First-principles data

Compound; Theory; Remark; Result
InAs/InSb0.3125P0.6875 interface on GaSb(001); HSE06 with spin–orbit coupling; -; "electron barrier from the first layer into the second 0.431 eV; theoretical second layer's gap 0.573 eV"
Al0.8125Ga0.1875As/GaP0.6875Sb0.3125 on GaAs(001); HSE06 with spin–orbit coupling; the electron barrier from the first layer into the second and hole barrier from the first layer into the second missed their lab checks; electron barrier from the first layer into the second 0.174 eV
In0.5Ga0.5As/In0.25Al0.75As0.375P0.625 on In0.25Ga0.75As(001); HSE06 with spin–orbit coupling; -; electron barrier from the first layer into the second 0.490 eV
Hg0.0625Mg0.9375S0.9375Te0.0625/Al0.5625In0.4375P interface on Ge(110); HSE06 with spin–orbit coupling; this method failed a lab check: barrier for electrons; electron barrier from the first layer into the second -0.007 eV
Al0.5625In0.4375P/Ga0.0625Al0.9375As interface on AlAs0.5625P0.4375(110); HSE06 with spin–orbit coupling; -; electron barrier from the first layer into the second -0.011 eV
InSb0.3125As0.6875/GaSb interface on InSb0.3125As0.6875(001); HSE06 with spin–orbit coupling; -; "electron barrier from the first layer into the second 0.596 eV; theoretical first layer's gap 0.073 eV"